Calculated properties

compound	symmetry	method	remark	formation energy from the elements [eV atom⁻¹]	experimental value
SnO	Pmn2$_{1}$	SevenNet-0 (machine-learned potential)	doubtful: it includes the strain energy of another functional's geometry	-1.24	SnO (P4/nmm): formation enthalpy -280.7 kJ/mol (298 K)
Cu$_{5}$NiSn$_{2}$	Pmm2	r2SCAN meta-GGA	doubtful: it includes the strain energy of another functional's geometry	0.02	-
Hf3ZrO8	I-42m	r2SCAN meta-GGA	doubtful: it includes the strain energy of another functional's geometry	-3.85	-
In$_{2}$GeSiO$_{7}$	Cm	DFT-LDA	doubtful: it includes the strain energy of another functional's geometry	-2.20	-
Be$_{2}$PI	P3m1	PET-OMat-S+D3(BJ) (machine-learned potential)	-	-0.25	-
PdCo2B	Pnma	WC	doubtful: it includes the strain energy of another functional's geometry	-0.13	-
Pb$_{2}$ZrTiO$_{6}$	R3m	DFT-LDA	doubtful: it includes the strain energy of another functional's geometry	-2.70	-
RbCaInP2	P-4m2	GGA-PBE	-	-0.56	-